DFT results

crystal; symmetry; system; theory; remark; result
Y2AgO2; I4/mmm; -; LDA; -; density of electronic states g(E) within roughly 0.2 eV on either side of the Fermi level 0.199 states/eV per atom
rhombohedral TiSi6C7; R3m, No. 160; -; PBEsol; -; "lowest zone-centre optic mode frequency (negative when imaginary) 67.17 cm-1; mean high-frequency relative permittivity 8.915; average lattice thermal conductivity at room temperature 139.1 W m-1 K-1; lattice thermal conductivity κ_⊥ (normal to c) at room temperature 188.3 W m-1 K-1; phonon thermal conductivity along the c-axis at room temperature 40.85 W m-1 K-1; average lattice thermal conductivity of the isotopically pure crystal at room temperature 158.8 W m-1 K-1"
tetragonal AgBiOSe; P4/nmm, No. 129; +1.5% biaxial strain parallel to (110); LDA; without LO-TO splitting; top zone-centre optical mode 420 cm-1
Sr2MgAlIn2; Cm; -; r²SCAN; -; "smallest first-neighbour distance of strontium 3.408 angstrom; distance from strontium to the furthest atom in its first coordination sphere 4.287 angstrom"
rhombohedral NaLaTe2; R-3m, No. 166; -; PET-OMat-S+D3(BJ) (machine-learned potential); -; formation energy from the elements -1.40 eV/atom
trigonal Ba3Au2Zn2As4; P-3m1, No. 164; -1.5% strain applied along the [1-100] axis; BEEF-vdW; -; volume 27.3 Å³/atom
monoclinic NaSbO2; C2/c, No. 15; -; r²SCAN; -; harmonic average of the effective mass of holes over crystal directions 0.942 m0
cubic Y4Pd3PtBi4; P-43m, No. 215; -; PET-OMat-S (machine-learned potential); -; lowest zone-centre optic mode frequency (negative when imaginary) 74.15 cm-1
cubic CsBaIrH6; F-43m, No. 216; -; r²SCAN; -; calculated E_g^dir 3.269 eV
ZrSn5N8; R-3m; -; PBEsol; -; calculated bandgap 0.70 eV
rhombohedral GdScO2; R-3m, No. 166; 12 GPa; MACE-MPA-0 (machine-learned potential); without LO-TO splitting; top zone-centre optical mode 643 cm-1
hexagonal Ni2GaZn; P63/mmc, No. 194; -; r²SCAN; -; "ρ_ab (phonon-limited, 300 K) 9.298 micro-ohm cm; phonon-limited resistivity along the c axis at room temperature 15.85 micro-ohm cm; electron-phonon interaction constant lambda 0.352; electronic MFP λ_e (T = 300 K) 8.314 nm"
hexagonal Sc3C; P63/mcm, No. 193; -; MS-B86bl; -; density of electronic states g(E) within roughly 0.2 eV on either side of the Fermi level 1.510 states/eV per atom
tetragonal Y3Fe2Hg; P4/mmm, No. 123; -; r²SCAN; "not the ground state; doubtful: it relaxed to a cell whose proportions differ from the given one's by over 8%"; K_0 65 GPa
tetragonal LiSr2NSe; P4/mmm, No. 123; -; CAM-B3LYP; -; calculated bandgap 4.00 eV
cubic CaAg5; F-43m, No. 216; -; vdW-DF-cx; without LO-TO splitting; top zone-centre optical mode 274 cm-1
orthorhombic ordered Mg0.5Cd0.25Zn0.25Te0.5Se0.5; Pmm2, No. 25; -; PBEsol; doubtful; static dielectric constant ε_0 9.5
monoclinic CsRb2Br3F6; C2/m, No. 12; -; r²SCAN; -; formation energy from the elements -1.92 eV/atom
hexagonal AgAuAl2O4; P-6m2, No. 187; 2.5 GPa; r²SCAN; -; "unit-cell parameter a 2.875 angstrom; c 12.21 angstrom; density 8.037 g/cm3; mean nearest-neighbor separation 1.959 angstrom; smallest first-neighbour distance of aluminum 1.909 angstrom; distance from aluminum to the furthest atom in its first coordination sphere 1.913 angstrom"
tetragonal ordered Ti0.5Zr0.5SnAs; P4mm, No. 99; -; r2SCAN+D3(BJ)-ATM; -; formation energy from the elements -0.47 eV/atom
Ca4S3Se; P4/mmm; at 0.5 GPa; r²SCAN; -; relative change in volume ΔV/V_0 -0.814 %
TaAl2; P4/nmm; -; mBEEF; -; volume 17.2 Å³/atom
trigonal RbNaCdF6; P312, No. 149; +4.5% shear deformation between [11-20] and [0001]; r²SCAN; -; "density of electronic states g(E) within roughly 0.2 eV on either side of the Fermi level 1.217 states/eV per atom; energy relative to the unstrained structure 1.303 meV per atom; τ_shear 0.475 GPa"
hexagonal FrZnI3; P63/mmc, No. 194; -; PBEsol; -; "polycrystalline shear modulus in the Voigt-Reuss-Hill approximation 4.26 GPa; polycrystalline Young's modulus (Hill) 11.52 GPa; second-order elastic constant C11 24.15 GPa; second-order elastic constant C12 8.91 GPa; second-order elastic constant C13 4.23 GPa; second-order elastic constant C33 35.01 GPa"
CdZn3O4; R3m; -; PET-OMat-S (machine-learned potential); -; volume 13.4 Å³/atom
cubic LiMoOsAl; F-43m, No. 216; +2.4% biaxial strain parallel to (001); LDA; without LO-TO splitting; top zone-centre optical mode 489 cm-1
VW; Fd-3m; 2 + 2 superlattice; r²SCAN; -; volume 14.6 Å³/atom
orthorhombic Zr2TiNb6; Fmmm, No. 69; 3 GPa; PBEsol; without LO-TO splitting; top zone-centre optical mode 194 cm-1
rhombohedral ordered Cd0.6Zn0.4S0.8Se0.2; R3m, No. 160; -0.5% strain applied along the [11-20] axis; MACE-MPA-0 (machine-learned potential); -; volume 24.4 Å³/atom
AlGa11; Cm; -; r²SCAN; -; "density of electronic states g(E) within roughly 0.4 eV on either side of the Fermi level 0.227 states/eV per atom; maximum phonon frequency at Γ (simulation cell) 371.1 cm-1"
ilmenite-type CdSnO3; -; +1.2% biaxial strain parallel to (10-10); LDA; -; "energy relative to the unstrained structure 2.448 meV per atom; mean biaxial stress (tension positive) 2.552 GPa"
trigonal MgYIr2Ga2; P-3m1, No. 164; -; PBEsol; -; "ρλ perpendicular to the c-axis 16.78 10⁻¹⁶ Ω m²; ρλ along the c-axis 36.72 10⁻¹⁶ Ω m²; ν (Hill average) 0.288; polycrystalline longitudinal elastic wave velocity v_l 4.379 km/s; aggregate shear-wave velocity V_S 2.388 km/s; elastic Debye temperature θ_D 307.1 K"